Pca2_1 HfO$_{2}$ (001) slab in vacuum (6 cation layers), polar axis c, 1×2 cell, with 2 × (OH⁻ added on the positive face and H⁺ added on the negative face), doped with 2 La for Hf and 1 O vacancy per 52 Å² cell, dopants in the outermost cation layer at the polarization's positive face
functional: LDA on r2SCAN+rVV10 geometries
remark: the same calculation in r2SCAN+rVV10 missed its lab check; the doped film is only metastable with the dopants in the middle
segregation energy from the film's middle (negative if favorable): -0.843 eV per La